DFT results

Compound & Case & Theory & Remark & Minimum Al–O bond length [angstrom] & Length of the longest aluminum–oxygen bond [angstrom] \\
\hline
amorphous Al$_{2}$O$_{3}$ bearing 7.2 OH groups per square nanometer & surface Al atom (bonded to 4 O; 3.0 Å below the surface's top heavy atom; one of 4 alike) & r2SCAN+rVV10 & one small patch, and a learned potential made the glass; the surface is metastable, as it has a lower form & 1.72 & 1.80 \\